Simulation summary

hexagonal Hf₅Si₃ [P6₃/mcm], W at the Si position, substitution level 1/12
functional: r2SCAN meta-GGA
energy of substitution: 3.27 eV

monoclinic NaGaAs [C2/m], (001) surface plane, 7.1 Å thick film
functional: PET-OMAD-S (machine-learned potential)
γ_surf: 0.20 J/m^2

monoclinic MnW₃B₈ [Pm]
functional: r2SCAN meta-GGA
N(E) within ~0.4 eV of E_F: 0.284 states/eV per atom
spin polarization near E_F: 10.94 %
maximum atom-resolved spin moment: 3.003 Bohr magnetons
mixing enthalpy with respect to R3̄m MnB₂ and R3̄m WB₂: -10.71 meV/atom

tetragonal dilithium oxide (Li₂O) [P4₂/mnm], (001) surface plane, 9.2 Å thick film
functional: rev-vdW-DF2
VBM depth below vacuum: 5.11 eV